Computed values

SiBr(CH3)3(ads) → SiBr(CH3)2(ads) + CH3(ads) on W(110); harmonic transition-state theory on RPBE//rev-vdW-DF2 (remark: only an estimate, as no saddle converged; further bonds break past the saddle); 200 °C forward rate constant, log10(k/s⁻¹) -1.7; 300 °C forward rate constant, log10(k/s⁻¹) 0.9; 400 °C forward rate constant, log10(k/s⁻¹) 2.8; log₁₀ of the surface reaction probability per collision from the gas phase at 300 °C -16.3
the aqueous cleavage of the Si-N bond of Si(CH3)3-NHSiH3 (a cluster model of SiCN) by F⁻ with NH4⁺, 3 further explicit waters, etchant at 1 mol/L, its parts already together, associative path; B3LYP-D4/C-PCM (remark: this method missed its lab check; ωB97M-V's Si-N barriers are far below those from measured etch rates); free-energy increase ΔG at 25 °C between the two states identified by ωB97M-V as setting the barrier 81.4 kJ/mol
elemental silicon, substitutional gold atom complexed with a substitutional gallium atom, most stable configuration of each charge state; DD-r2SCAN (remark: the spin is unsure); (0/1+) CTL above the VBM 0.20 eV; pressure coefficient of ε(+1/0) − EV 2 meV/GPa; pressure coefficient of EC − ε(+1/0) -19 meV/GPa
GeS2 in the amorphous state, reaction Ge-S + H2 → Ge-H + H-S of one molecule with one Ge-S bond, attack at the Ge of one GeS4 unit, 2.22 Å bond taken as typical, leaving S shared by 2 Ge with a bridging angle of 106°; PBE0-D3(BJ) on r2SCAN+rVV10 geometries (remark: the same calculation in r2SCAN+rVV10 missed its lab check on reaction energies; a learned potential made the glass); ΔrE relative to the infinitely separated molecule and glass, negative if exoergic 0.35 eV
aluminium nitride, platinum-for-aluminum substitution, +1 charge state with 2 unpaired e⁻; r2SCAN; shortest Pt–N interatomic distance 2.04 angstrom; radial force constant of the shortest Pt–N pair 10.0 eV/Å²; distance from Pt to each of its 2nd to 4th closest N neighbours 2.06 angstrom; bond-stretching force constant between platinum and each of its 2nd to 4th closest nitrogen atoms 6.4 eV/Å²
first-order saddle point on the gas-phase protolysis pathway from Ga(C2H5)2F + HF to Ga(C2H5)F2 + C2H6, reaction path with spin multiplicity 1; ωB97X-D3(BJ); Ga-C distance (breaking bond) 2.12 angstrom; Mayer bond order of the scissile gallium–carbon bond 0.65; H-F distance (breaking bond) 1.14 angstrom; Mayer bond order of the scissile hydrogen–fluorine bond 0.47; d(Ga–F) of the forming bond 2.04 angstrom; Mayer bond order of the forming Ga-F bond 0.42
(101) surface of α-cristobalite SiO2 with 4.9 Q³ silanols/nm², band of the symmetric Ga-C stretch of CH3 bonded to Ga (one mode per cell) at the reacting site after the step Hf-O-H* + GaMe3 → Hf-O-GaMe2* + CH4 (earlier: HfCl4 binds at O-H and loses Cl as HCl, then H2O replaces the grafted group's Cl with OH, releasing HCl (three times)), A_cell = 1.6 nm²; rev-vdW-DF2 (remark: not checked against measurements; the product may have lower forms); infrared band strength per cell for out-of-plane polarisation 0.5 km/mol
interstitial O near the interface of SiO2 on the polar faces of Al0.25Ga0.75N, 0.3 Å into the amorphous SiO2 from interface 2, the N face, (000-1), of Al0.25Ga0.75N against SiO2, bonded to 1 Ga + 1 O + 1 Si at charge +2, bonded to 1 Ga + 1 Si at charge -2, Fermi level at the VBM of Al0.25Ga0.75N, against O2 molecules; r2SCAN (remark: one site in one model; the defect moves or rebonds away from this site; not checked against measurements); formation energy for a defect charge of 0 0.37 eV
substitutional Ge on the Al site at the Σ3 (111)[1-10] symmetric tilt grain boundary of CsCl-type RuAl, most stable solute configuration, Γ = 1/0.62 atoms/nm²; r2SCAN; shortest Ge-Ru distance from the solute 2.49 angstrom; shortest Ge-Al distance from the solute 3.05 angstrom; q_Bader of the Ge solute 0.22 e; Ge solute Voronoi volume 14.2 Å3
antipolar orthorhombic (Pbca) Hf0.75Zr0.25O2 with Si on 6.25% of the cation sites, stress-free, one quasi-random Hf23Zr7Si2O64 cell; r2SCAN (remark: not checked against measurements); energy above the polar orthorhombic phase (Pca2_1) 19.2 meV per formula unit
amorphous In-Ga oxide (In:Ga = 1:5), O atom (bonded to 3 In and 1 Ga; 3.05 Å from the defect) at interstitial H (charge +1; as a hydroxyl; nearest metals Ga at 2.4 Å, Ga at 2.6 Å, Ga at 2.7 Å, In at 2.8 Å and In at 2.9 Å); r2SCAN (remark: not checked against measurements; a learned potential made the glass; without the cell's charged background, about 0.2 eV higher per unit of positive charge; with the core hole its sign may differ); O 1s binding energy shift in the initial-state approximation, relative to the O mean in the pristine film -0.04 eV; O 1s binding energy shift without final-state effects, relative to the same atom in the absence of the defect -0.15 eV
a-GaZnO (Ga:Zn = 1:1), Zn atom (bonded to 3 O; 3.78 Å from the defect) at an O vacancy (charge +2; the missing O was bonded to 3 Ga; nearest metals Ga at 1.8 Å, Ga at 2.2 Å, Ga at 2.5 Å, Zn at 2.9 Å and Zn at 3.8 Å); HSE06 on r2SCAN geometries (remark: such values missed their lab check; a learned potential made the glass; includes a lasting rearrangement of the glass); ⁶⁷Zn quadrupole coupling C_Q (eQV_zz/h) 49.1 MHz
cubic indium sesquioxide, nitrogen-for-oxygen substitution complexed with a zinc-for-indium substitution, most stable configuration of each charge state; HSE06 (remark: the supercell may bias an open shell's anisotropy; its two charges lie on unlike sites or axes; not checked against measurements); CTL (+3/+2) referenced to the valence band edge, cell volume changed hydrostatically by -1.5% 1.130 eV; CTL (+3/+2) referenced to the valence band edge, cell volume changed hydrostatically by +1.5% 1.319 eV; Ev-referenced +3/+2 charge-state transition energy at -2% biaxial strain in the (001) plane, most favourable orientation 1.090 eV; Ev-referenced +3/+2 charge-state transition energy at +2% biaxial strain in the (001) plane, most favourable orientation 1.351 eV; thermodynamic transition level (+3/+2) relative to the valence band maximum, uniaxial stress along [110] giving -1% strain, energetically preferred orientation 1.197 eV; thermodynamic transition level (+3/+2) relative to the valence band maximum, uniaxial stress along [110] giving +1% strain, energetically preferred orientation 1.260 eV
C on Si's site near the interface of nitrided SiO2 on 4H-SiC(11-20), 2.3 Å into the 4H-SiC from interface 1, at a site bonded to 3 C + 1 N; HSE06 (remark: one site in one model; one charge is only metastable; this method missed its lab check; includes rebonding); vertical transition level for charge +1 to 0 above the VBM of 4H-SiC 1.59 eV; E(q = 0, geometry of q = +1) − E(q = 0, relaxed geometry) 1.88 eV; ΔQ (+1/0) 3.3 amu^½ Å
layered hexagonal (held flat) GaN with Ca on 16.7% of the cation sites and Nb on 8.33% of the cation sites, stress-free, one quasi-random Ga36Ca8Nb4N48 cell; r2SCAN (remark: not checked against measurements); lattice parameter a 3.463 angstrom; lattice parameter c 4.671 angstrom
Zn/m-HfO2(-111) (single adatom, clean surface); r2SCAN+rVV10; distance to the closest O atom at the transition state for the easiest surface hop 2.72 angstrom; adatom height at the transition state of the easiest hop, relative to the clean surface's outermost atom 2.17 angstrom; atoms-in-molecules (AIM) charge at the saddle point of the minimum-barrier hop 0.03 e; magnitude of the adatom's Hirshfeld spin moment at the transition state of the lowest-barrier hop 0.00 μB